ωB97X-D3(BJ) gives gaseous La(SiMe3)Cl2 (name: dichloro(trimethylsilyl)lanthanum) a La–Si distance of 2.834 angstrom, a distance from the lanthanum centre to a ligand chlorine atom of 2.614 angstrom, a Cl–La–Cl valence angle of 128 degrees, a smallest chlorine–lanthanum–silicon angle of 114 degrees and a largest chlorine–lanthanum–silicon bond angle of 117 degrees.